Calculations on HfSn₂S₄Se₂ in P3̄m1 with DFT-PBEsol yield a hole effective mass mh* harmonically averaged over directions of 0.452 m_e.
With DFT-PBEsol, we obtain for B₆NAs₅ in Pmm2 (remark: doubtful: the gap is so narrow that the bands may be inverted) a hole effective mass mh* harmonically averaged over directions of 0.239 m_e.
With DFT-PBEsol, we obtain for GeS₂ in I4̄2d (+2% biaxial strain in the (100) plane) (remark: doubtful) a hole effective mass mh* harmonically averaged over directions of 0.592 m_e.
With rev-vdW-DF2, we obtain for MgGeO₃ in P4mm (remark: doubtful) a hole effective mass mh* harmonically averaged over directions of 1.255 m_e.
With GLLB-SC, we obtain for C₆H₁₄F₂N₂O₁₀Sn₂ in P1̄ (at 1 GPa) (remark: doubtful) a hole effective mass mh* harmonically averaged over directions of 2.550 m_e.
Calculations on H3CdSCl3 in Pm with rev-vdW-DF2 (remark: doubtful) yield a hole effective mass mh* harmonically averaged over directions of 0.611 m_e.
Calculations on Bi₂ScS₄Cl in C2/m (at 1.5 GPa) with DFT (r2SCAN) yield a hole effective mass mh* harmonically averaged over directions of 0.665 m_e.
With TPSS, we obtain for InB₃N₄ in Amm2 a hole effective mass mh* harmonically averaged over directions of 0.420 m_e.
With PBEsol+D3(BJ), we obtain for C15H15N3O2 in P-1 (at 2 GPa) a hole effective mass mh* harmonically averaged over directions of 2.390 m_e.
With DFT (r2SCAN), we obtain for SrInAlF₆ in P312 a hole effective mass mh* harmonically averaged over directions of 1.901 m_e, a stiffness matrix element C11 of 66.28 GPa, a stiffness matrix element C12 of 68.29 GPa, a stiffness matrix element C13 of 20.49 GPa and a stiffness matrix element C33 of 22.61 GPa.
Calculations on Be₃CdHg₃S₇ in R3m with DFT (r2SCAN) yield a hole effective mass mh* harmonically averaged over directions of 0.371 m_e.
Calculations on cubic SrSnO₃ with DFT (r2SCAN) (remark: doubtful) yield a hole effective mass mh* harmonically averaged over directions of 1.029 m_e.
With SCAN+rVV10, we obtain for Cs2AgBiCl6 double perovskite in Fm-3m (-0.75% biaxial strain in the (001) plane) a hole effective mass mh* harmonically averaged over directions of 0.437 m_e.
Calculations on Y₂CdS₄ thiospinel with revTPSS yield a hole effective mass mh* harmonically averaged over directions of 0.522 m_e.
With DFT-PBEsol, we obtain for Zn₆S₅Te in C2 a hole effective mass mh* harmonically averaged over directions of 0.337 m_e.
With DFT-PBEsol, we obtain for K₄AuH₃ in Fmmm (remark: doubtful) a hole effective mass mh* harmonically averaged over directions of 1.937 m_e.
Calculations on orthorhombic AgCNS (+2% uniaxial strain along [001]) with DFT-PBEsol yield a hole effective mass mh* harmonically averaged over directions of 0.856 m_e, an E(ε) − E(0) of 0.290 meV per atom and an applied uniaxial stress (σ > 0 for tension) of 0.305 GPa.
Calculations on Na₂CdGeSe₂Te₂ in Fmm2 with DFT (r2SCAN) (remark: doubtful) yield a hole effective mass mh* harmonically averaged over directions of 0.760 m_e.
Calculations on KNaTl₂Cl₈ in I4̄ with GLLB-SC (remark: doubtful) yield a hole effective mass mh* harmonically averaged over directions of 3.036 m_e.
With DFT (r2SCAN), we obtain for LaAlOSe₂ in P4/nmm a hole effective mass mh* harmonically averaged over directions of 0.467 m_e.
Calculations on C₁₀H₆Te₂ in P1̄ (at 0.5 GPa) with r²SCAN+D3(BJ)-ATM yield a hole effective mass mh* harmonically averaged over directions of 1.618 m_e.
With WC, we obtain for Be₄MgTe₅ in I4̄m2 a hole effective mass mh* harmonically averaged over directions of 0.361 m_e.
Calculations on C₃I₃P₃ in R3̄c (at 3 GPa) with r²SCAN+rVV10 yield a hole effective mass mh* harmonically averaged over directions of 0.982 m_e.
Calculations on thortveitite-type Mg₂As₂O₇ in C2/m with DFT-PBEsol yield a hole effective mass mh* harmonically averaged over directions of 1.323 m_e and a median energy of optical excitations of 9.762 eV.
With DFT-PBEsol, we obtain for scheelite-type SrMoO₄ (at 16 GPa) (remark: doubtful: two programs disagree under PBEsol) a hole effective mass mh* harmonically averaged over directions of 2.207 m_e.
Calculations on HfS2 in P-3m1 (on the lattice of HfSe2) with DFT (LDA) yield a hole effective mass mh* harmonically averaged over directions of 0.914 m_e.
With mBJ, we obtain for K₂HgSiTe₄ in I4̄2m (+1.5% uniaxial strain along [001]) a hole effective mass mh* harmonically averaged over directions of 0.957 m_e.
With DFT-PBEsol, we obtain for Ba2La2O5 in P4/mmm (remark: doubtful) a hole effective mass mh* harmonically averaged over directions of 1.040 m_e.
With rVV10, we obtain for C₆H₆Br₂N₂O in P1̄ (remark: doubtful) a hole effective mass mh* harmonically averaged over directions of 3.542 m_e.
With mBEEF, we obtain for Mg₂YbWO₆ in R3 (remark: doubtful) a hole effective mass mh* harmonically averaged over directions of 3.224 m_e.
With GAM, we obtain for SrHfPb₂O₆ in F4̄3m (remark: doubtful) a hole effective mass mh* harmonically averaged over directions of 1.576 m_e.
With DFT (r2SCAN), we obtain for Mg₂CdHgTe₄ in I4̄ (-3% biaxial strain in the (001) plane) a hole effective mass mh* harmonically averaged over directions of 0.308 m_e, an E(ε) − E(0) of 8.160 meV per atom and an average of the two in-plane principal stresses (tension taken as positive) of -1.275 GPa.